formula & space group & case & functional & remark & result \\
\hline
CaGa3Zn & - & (100)-cut slab, approximately 8 Å thick, with Eu on the outermost Ca sites & PBEsol & - & electron spin polarization in an energy window around EF 34.04 %; largest atomic spin magnetic moment 6.853 μ_B \\
Mn2Hg5 & P4/mbm & (100) surface, 4.9 Å film & PBEsol & doubtful & electron spin polarization in an energy window around EF -35.30 % \\
tetragonal Cr3MoRh4 & I4/mmm, no. 139 & (100)-oriented surface, thickness t = 7.5 Å & LDA & not the ground state; doubtful: the run may have ended in a false, metastable or unconverged electronic or spin state & electron spin polarization in an energy window around EF 2.66 % \\
Ba3Fe2SnO9 & P4/mmm & neutral Ba vacancy (site 1 of 2), 30-atom cell & r2SCAN-L & doubtful & electron spin polarization in an energy window around EF -20.88 %; total spin magnetic moment of the cell 14.32 μ_B \\